Computed values

According to r²SCAN+rVV10, Cs$_2$Sn$_2$S$_5$ [C2] has a formation energy of -0.9 eV/atom.
According to r2SCAN, hexagonal Li3P [P63/mmc] has a net magnetic moment of 0.0 μB/atom.